Task: estimate the r²SCAN+rVV10 result for RaRuCl6 [C2/c].
Answer: formation energy relative to the convex hull 0.0 meV atom⁻¹, atomization energy per atom 3.66 eV per atom, density 4.01 g/cm^3 and heat of formation with spin-orbit effects included -1.628 eV per atom

Task: estimate the r²SCAN+rVV10 result for orthorhombic Rb₄AgBr₃ [Cmmm, no. 65].
Answer: E(VB) − E(VB−1) 2.42 eV